formula  space group  case  method  remark  result
CaPd3S4  Pm-3n  neutral Pd vacancy, 32-atom cell  r2SCAN  -  mean radial shift ⟨Δr⟩ of the defect's first neighbours (negative if inward) 0.024 angstrom; maximum host-atom displacement Δr_max 0.059 angstrom
YAgZrS4  Imma  Bi substituting for S (next to 1 Ag, 2 Y and 1 Zr), 1 in 16  r2SCAN  -  substitutional energy 4.10 eV
Cu2SiS3  -  thin film exposing the (010) face, thickness: approx. 11 Å, indexing: ordered cell  r2SCAN  -  electron affinity (EA) 4.18 eV
Ti2Ni3Si4  P-3m1, trigonal  Ta_Ti, 1/8 substitution  LDA  -  density of states N(E) averaged over approximately E_F ± 0.4 eV 0.417 states/eV per atom
W2TiSi2C5  P3m1, trigonal  Al_Si (site 2 of 2), 1/8 substitution  r2SCAN+SOC  -  density of states N(E) averaged over approximately E_F ± 0.4 eV 0.349 states/eV per atom
Hf2TiRu4Al  Pmmm, orthorhombic  -  HSE06  -  volume 15.3 Å³/atom
TiAl2  C2/m  Cd substituting for Ti, 1 in 18  r2SCAN  -  substitutional energy 2.47 eV
HfFe4Ni  F-43m, cubic  -  rVV10  -  density of states N(E) averaged over approximately E_F ± 0.4 eV 1.121 states/eV per atom; spin polarisation near the Fermi level -30.41 %; largest on-site spin moment 1.860 Bohr magnetons
Cd2Zn3Se2Te3  Cm, monoclinic  P_Se (next to 2 Cd and 2 Zn), 1/6 substitution  r2SCAN  -  a-axis length 14.27 angstrom; unit-cell edge length b 4.306 angstrom; unit-cell parameter c 10.53 angstrom; average distance from the impurity site to the 4 nearest atoms 2.405 angstrom; change in average atomic volume -0.994 %
Pt2AgS3  P-3m1, trigonal  neutral Pt_Ag, 36-atom cell, μ_i = μ_i(pure element)  HSE06  doubtful: it includes the strain energy of another functional's geometry  energy of formation 1.66 eV
TiNb2Ru3  P4/mmm, tetragonal  (101) facet, 11.6 Å thick film  r2SCAN+SOC  -  E_vac − E_F 4.13 eV
Ca3Mg8La  R3m, rhombohedral  neutral Ca_i, 48-site supercell  r2SCAN  -  density of states N(E) averaged over approximately E_F ± 0.4 eV 0.659 states/eV per atom
Ca3CrN3  Cmcm, orthorhombic  neutral V_Ca (site 1 of 2), 28-site supercell  r2SCAN+rVV10  -  density of states N(E) averaged over approximately E_F ± 0.4 eV 0.185 states/eV per atom; spin polarisation near the Fermi level 48.74 %; net magnetic moment of the simulation cell (spin only) 1.996 Bohr magnetons
BaAuZn2Ga  I4mm, tetragonal  Hf_Ba, 1/5 substitution  PBEsol  doubtful: the result may have an error that comes from the set-up or the analysis  average distance from the impurity site to the 18 nearest atoms 3.429 angstrom
MgLu2TiO6  P2_1/c, monoclinic  Fe_Ti, 1/4 substitution  HSE06  -  computed E_LUMO − E_HOMO 2.239 eV; net magnetic moment of the simulation cell (spin only) 4 Bohr magnetons; largest on-site spin moment 3.409 Bohr magnetons
Cs2Pt2NiSe4  Fmmm  neutral Ni vacancy, 36-atom cell  PBEsol  doubtful: the moment doesn't fit the electron count, so bands are partly filled on this k-mesh  net magnetic moment of the simulation cell (spin only) 1.583 Bohr magnetons; largest on-site spin moment 0.173 Bohr magnetons